Calculated properties

compound & case & theory & remark & result \\
\hline
low-density amorphous InGaZnO$_4$ (4.75 g/cm³) with an O vacancy & 168-atom supercell, sample 2 & DFT-HSE06 & a learned potential made the glass; not checked against measurements; the highest saddle's energy is only estimated & E$_m$ (long-range, from the deepest site), q = +2 1.83 eV \\
a-SiO$_2$ (4.1 OH/nm²) & reaction O-H* + Mo(NtBu)2(NMe2)2 → O-Mo(NtBu)2(NMe2)* + HNMe2 (Mo(NtBu)2(NMe2)2 = bis(tert-butylimido)bis(dimethylamido)molybdenum) at a full inhibitor layer of trimethoxy(propyl)silane (bound by Si(nPr)(OMe)3 + H* → SiC5H13O2* + CH4O; 2.8 per nm²), less one molecule per cell,, surface cell area 1.45 nm² & ωB97M-V//r²SCAN+rVV10 & not checked against measurements; one patch of a glass that a learned potential made; the slab has a lower form & ΔE$_{TS}$ (vs. separated reactants) -0.40 eV; E$_{TS}$ − E$_{IS}$, with the adsorbed state as initial state (IS) 0.69 eV; adsorbed-product state energy with respect to the isolated reactants -1.18 eV; overall reaction energy, separated reactants to separated products -0.04 eV \\